First-principles data

| Formula | Functional | Length of the Se-I bond to the dissociating ligand before dissociation [Å] | Total Wiberg-Mayer bond order to the leaving ligand | Relaxed bond force constant k_relaxed for the bond that dissociates [N/m] | Bader charge of the leaving ligand in the reactant [e] | Electronic dissociation energy with fragments kept at their geometries in the reactant [kJ/mol] |
|---|---|---|---|---|---|---|
| gas-phase reaction SeHI → SeH + I | PBE0-D3(BJ) | 2.505 | 1.01 | 197 | -0.03 | 218 |